Simulation summary

A surface Zn atom (bonded to 3 O, and to Cl of the adsorbate; 1.3 Å below the adsorbate-free surface's top heavy atom) beside reacted SiH2Cl2 (split into ClH2Si (on O) and Cl (on Zn)) on hydroxylated wurtzite ZnO(0001), with 5.6 bridging OH per nm² (coverage 0.92 per nm²) was studied in HSE06 ΔSCF on r²SCAN+rVV10 geometries (remark: its lab check passed, but had no case like this; the slab has an unscreened polarization field; the slab's own field lowers the top's lines by roughly 0.2 eV against the substrate's; its calibration, in a metal, may not carry over; other products may be lower), where its binding energy Eb of the zinc 2p3/2 level with respect to the vacuum level of the surface without adsorbates (calibrated to one measured line) equals 1024.42 eV.